| formula | symmetry | case | method | remark | result |
|---|---|---|---|---|---|
| anatase-type TiO2 with Ti-site co-doping by 2 Zn and 4 Sb per 12 formula units | - | lowest arrangement found, stress-free, space group Cc | r²SCAN+rVV10 | not checked against measurements | mean zinc–ligand distance 2.077 Å; effective coordination number of Zn 5.9; mean titanium–ligand distance 1.952 Å; effective coordination number of Ti 5.7; mean antimony–ligand distance 1.966 Å; effective coordination number of Sb 6 |
| rock-salt lead(II) selenide | - | N incorporated on the Se sublattice (N_Se), dopant-favourable growth limit, (Δμ_N, Δμ_Se) = (-1.03, -1.33) eV with respect to the elements | r²SCAN+rVV10 with HSE06 band edges | not checked against measurements | ΔE_f(q = -1) with the Fermi energy at the VBM 3.50 eV; defect formation enthalpy with the Fermi energy at midgap 3.14 eV |
| reaction Co(Me-amd)2(g) + Si2H6(g) → CoSi2(s) + 2 CH3CHNCH3(g) + 2 HCN(g) + 4 H2(g) | - | Me-amd: N,N'-dimethylacetamidinate | ωB97M-V with measured sublimation enthalpies and rev-vdW-DF2's formation energy of the solid | this method missed its lab check | 298 K reaction enthalpy 0.14 eV |
| the aqueous oxidation of the Ge-Si bond of GeH(OH)2-SiH3 (a cluster model of SiGe) by H2O2 with F⁻ | - | 3 further explicit waters, etchant at 1 mol/L, its parts already together, multistep oxidation | r²SCAN-D4/SMD//B3LYP-D4 | this method missed its lab check; the change with temperature is unreliable; ωB97M-V's barriers for Ge and SiGe are far above those from measured etch rates | decadic logarithm of the Eyring–Polanyi rate per bond in s⁻¹ at 80 °C with the pre-formed etchant complex at 1 mol dm⁻³ 2.5 |
| outward diffusion of S at the Cu(100) surface | - | 1.7 S atoms/nm², from its most stable site 2.15 to 4.3 Å deep to that on the surface | r²SCAN+rVV10 + harmonic transition-state theory on rescaled rev-vdW-DF2 geometries and vibrations | not checked against measurements; the saddle leads to a state with a displaced host atom | common logarithm of the first-order rate constant (s⁻¹) at 200 °C 11.6; common logarithm of the first-order rate constant (s⁻¹) at 300 °C 11.8; common logarithm of the first-order rate constant (s⁻¹) at 400 °C 12.0 |
| bare W(110) | - | one impact of a neutral 75 eV Ar atom, incident along the normal, on a line that passes 0.87 Å from W at the top and 0.84 Å from W 2.1 Å below the top, slab at 0 K | PBEsol on r²SCAN geometries | not checked against measurements; a longer run might end differently; one trajectory, not a mean | net energy change of the relaxed slab plus any departed species at rest, relative to the pristine slab and the free projectile 3.42 eV |
| substrate-free SnO2 film (tetragonal rutile, P42/mnm) with (101) orientation and 3 layers of cations | - | bare surfaces | r²SCAN+rVV10 | not checked against measurements | average cation Bader charge in cation layer 1 from the surface (averaged over both surfaces) 2.47 e; average cation Bader charge in cation layer 2 from the surface (averaged over both surfaces) 2.59 e |
| amorphous In-Ga-Zn oxide (In:Ga:Zn = 2:1:3) | - | Zn atom (bonded to 4 O; 2.84 Å from the defect) at interstitial H (charge -1; as H on metal; nearest metals Zn at 1.7 Å, In at 1.8 Å, Zn at 2.7 Å, Zn at 2.8 Å and Zn at 3.0 Å) | DFT (r2SCAN) | not checked against measurements; a learned potential made the glass; usually not the lowest form at this charge; includes a lasting rearrangement of the glass; without the cell's charged background, about 0.2 eV higher per unit of positive charge; with the core hole its sign may differ | ΔE_B(Zn 1s, initial state) with respect to the pristine-film Zn average -0.05 eV; initial-state ΔBE(Zn 1s) vs. the same atom without the defect 0.01 eV |
| a-In–Ga–Zn–O with cation ratio In:Ga:Zn = 10:1:1 | - | H on metal at interstitial H (charge -1) | HSE06 on r²SCAN geometries | such values missed their lab check, which had only other elements; a learned potential made the glass; some sites aren't minima in HSE06; some sites include a lasting rearrangement of the glass; most sites probably have a lower form | ²H quadrupole coupling constant magnitude C_Q averaged over the 3 sites where the ²H bonds to 1 In and 1 Zn 0.051 MHz |
| amorphous In-Ga-O with In:Ga = 1:2 | - | O atom (bonded to 3 Ga; 2.95 Å from the defect) at an O vacancy holding one H (charge +1; as H on metal; the missing O was bonded to 2 In and 2 Ga; nearest metals Ga at 1.9 Å, In at 2.1 Å, In at 2.3 Å, Ga at 2.5 Å and Ga at 3.7 Å) | DFT (r2SCAN) | such values missed their lab check; a learned potential made the glass; the structure isn't a minimum in HSE06 | electric quadrupole coupling constant C_Q of the O-17 nucleus 4.36 MHz; asymmetry parameter η of the electric field gradient tensor 0.49 |
| O atom in an interstitial position near the boundary between orthorhombic HfO2(100) and amorphous SiO2 | - | 5.6 Å into the orthorhombic HfO2 from interface 2, bonded to 3 Hf + 1 O at charge 0, bonded to 3 Hf at charge -2 | hybrid DFT (HSE06) | one site in one model; shallow levels aren't counted | stable charge state (E_F at VBM of orthorhombic HfO2) 0.00 e; stable charge state with the Fermi level at the CBM of orthorhombic HfO2 -2 e |
| periodically repeated stack of (001)-oriented TiO2 and HfO2 layers on a common anatase lattice | - | alternating 2 and 1 cation layers, stress-free, space group C2/c | r²SCAN+rVV10 | not checked against measurements | mean titanium–ligand distance 1.953 Å; min. Ti bond length 1.858 Å; effective coordination number of Ti 5.8; maximum Ti displacement from the ideal position 0.15 Å; mean hafnium–ligand distance 2.046 Å; min. Hf bond length 2.010 Å |
| amorphous In-Ga-Zn oxide (In:Ga:Zn = 1:2:1) | - | Zn atom (bonded to 4 O; 3.92 Å from the defect) at an O vacancy (charge +2; the missing O was bonded to 1 In, 1 Ga and 1 Zn; nearest metals Zn at 2.5 Å, In at 2.8 Å, Ga at 2.9 Å, Ga at 3.2 Å and Zn at 3.3 Å) | DFT (r2SCAN) | such values missed their lab check; a learned potential made the glass; the sign means little, as η is near 1 | QCC C_Q for Zn-67 -18.8 MHz; asymmetry parameter η of the electric field gradient tensor 0.91 |
| wurtzite AlN | P63mc | Mg on Al's site next to interstitial H, net spin 1 μB at charge +1 and 0 μB at charge 0 | DD-r²SCAN | such values missed their lab check | E_em^vert (e⁻ capture, initial q = +1) 5.11 eV; vertical photoionisation energy for hole release from charge state +1 1.54 eV |
| Ge(110), with one H on each top Ge atom, after replacing 6.6 H per nm² by Cl | - | removal of one surface atom as GeCl(g), 1.36 nm² cell | HSE06//r²SCAN+rVV10 | not checked against measurements; an upper bound | ΔE_rem (minimum over sites found, any ligands supplied by the surface) 3.77 eV |
| a Ga dangling bond (backed by three N) near the interface of SiO2 on the polar faces of GaN | - | 0.7 Å into the GaN from interface 1, the Ga face, (0001), of GaN against SiO2, total charge 0, reaction: Ga• + HF → Ga-F + H | HISS | one path at one site in one model; an end point may not be fully relaxed; may include a change elsewhere in the stack; not checked against measurements | E(separated products) − E(separated reactants) 0.48 eV |